First-principles data

r2SCAN run on Zr12Ir2Te3Se (P-6) finished: formation energy from the elements = -0.82 eV/atom
MACE-MPA-0 (machine-learned potential) run on BaZrNb₂O₈(112̄0) slab (P3̄m1), 8.8 Å thick layer finished: specific surface energy = 1.62 J m⁻²
LDA run on RbZnP (P63/mmc), (11-20) surface, 8.1 Å film finished: electron affinity χ = 2.48 eV
PBEsol run on Ti₁₀VSb₅ (C2), neutral vanadium-on-Sb antisite defect (next to 10 Ti), 32 atoms/cell finished: average DOS within approximately ±0.4 eV of the Fermi level = 1.040 states/eV per atom
r2SCAN run on In₄S₂Se₃Te, neutral point defect V_Se (site 2 of 3) in a sheet, 20-atom cell, chemical potentials of the pure elements finished: energy of formation = 1.64 eV
HSE06 run on Sc3NiGa2Al3 (P31m), Hg substituting for Ga, 1 in 6 (remark: doubtful: it includes the strain energy of another functional's geometry) finished: ΔE_sub = 0.78 eV
r2SCAN run on Mg₂NiO₃ (P3̄m1) finished: cell volume per atom = 9.2 Å³ per atom
r2SCAN run on V₉Mo (C2/m) finished: average DOS within approximately ±0.4 eV of the Fermi level = 1.431 states/eV per atom
r²SCAN+D3(BJ)-ATM run on Al₆P₃As₂Sb (Cm), neutral point defect V_Al (site 1 of 6), 36 atoms/cell finished: M_tot per cell = 1 μ_B, largest local magnetic moment (spin contribution) = 0.140 μ_B
PET-OMat-S (machine-learned potential) run on Ga₃AlNAs₃ (Pmm2), point defect Ti_Ga (site 3 of 3), substitution level 1/12 finished: ΔE_sub = -1.38 eV
HISS run on Ca₂ZrO₄(100) slab (Pbam), 14.2 Å thick layer finished: calculated direct gap Eg,dir = 4.426 eV
HSE06 run on BaSr₃Rh₄Co₄Sn₈ (I4mm) finished: cell volume per atom = 21.1 Å³ per atom
GAM run on TiTa₅W₆ (C2/m), neutral point defect Oᵢ, 24 atoms/cell finished: average DOS within approximately ±0.4 eV of the Fermi level = 0.685 states/eV per atom
MACE-MPA-0 (machine-learned potential) run on Y₃GaSe₂ (Immm) finished: lowest zone-centre optic mode frequency (negative when imaginary) = 84.42 cm⁻¹
r²SCAN+D3(BJ) run on LiSr₂SiO₄F (P2₁/m) finished: calculated maximum gap around the Fermi energy = 5.886 eV, calculated energy gap between occupied and unoccupied states = 5.886 eV
PBEsol run on FePt₂Ni₆(001) slab (C2/m), 21.6 Å thick layer finished: calculated energy gap = 0.00 eV
optB88-vdW run on CoNi2InSb (P-6m2), (11-20) surface, 6.2 Å film finished: specific surface energy = 1.33 J m⁻²
r2SCAN run on InAl₃P₂As₂ (Amm2) finished: cell volume per atom = 22.9 Å³ per atom
HSE12s run on manganese aluminum (Pm3̄m), point defect Hg_Al, substitution level 1/16 finished: average DOS within approximately ±0.4 eV of the Fermi level = 0.299 states/eV per atom, spin polarisation of the electronic states near the Fermi level = -47.33 %, M_tot per cell = 57.06 μ_B, largest local magnetic moment (spin contribution) = 3.818 μ_B
LDA run on YSc₂S₃(112̄0) slab (P3̄m1), 3.7 Å thick layer finished: vacuum work function = 3.18 eV
r2SCAN run on L21 MnCo₂Si, point defect Cr_Co, substitution level 1/16 (remark: doubtful) finished: lattice constant a = 5.604 Å, ⟨dNN⟩ (dopant site, 8-fold coordination) = 2.474 Å, relative change in mean atomic volume = 1.101 %
PBEsol run on ZrCu₂Ga(101̄0) slab (P6₃/mmc), 10.8 Å thick layer finished: vacuum work function = 3.71 eV
PBEsol run on iron(II) niobate (C2/m) finished: formation energy from the elements = -2.32 eV/atom
HSE06 run on CdSe (Fm-3m) finished: calculated maximum gap around the Fermi energy = 0.365 eV, calculated energy gap between occupied and unoccupied states = 0.365 eV; vs experimental value: CdSe (phase not stated): band gap = 1.74 eV (direct, approximate)
r2SCAN run on NbMoPt₁₄ (P4/mmm), neutral point defect V_Pt (site 3 of 5), 32 atoms/cell finished: average DOS within approximately ±0.4 eV of the Fermi level = 0.963 states/eV per atom
r²SCAN+SOC run on B1 zinc oxide, vanadium incorporated on the Zn sublattice, V doping level: 12.5% finished: M_tot per cell = 2.955 μ_B, largest local magnetic moment (spin contribution) = 2.592 μ_B, maximum magnitude of the site-projected orbital moment = 0.048 μ_B
r²SCAN+rVV10 run on Tl₂ZrBr₆ (C2/m), point defect Cd_Tl, substitution level 1/8 finished: M_tot per cell = 1 μ_B, largest local magnetic moment (spin contribution) = 0.440 μ_B
PBEsol run on NbMo₃As₆ (Cm), neutral point defect Nb_Mo (next to 6 As), 30 atoms/cell finished: average DOS within approximately ±0.4 eV of the Fermi level = 0.437 states/eV per atom
PBEsol run on Mn₂Al₃Si₂ (Cm) finished: minimum atomic pair distance r_min = 2.355 Å
PET-OMat-S (machine-learned potential) run on chalcopyrite cadmium silicon arsenide, point defect Te_Cd, substitution level 1/8 finished: ΔE_sub = 1.91 eV
SevenNet-0 (machine-learned potential) run on NiAgCu₅ (I4mm) finished: bulk modulus B0 = 136 GPa
MACE-MPA-0+D3(BJ) (machine-learned potential) run on Al2BP2As (P3m1), Sb substituting for As (next to 4 Al), 1 in 8 finished: ΔE_sub = 1.26 eV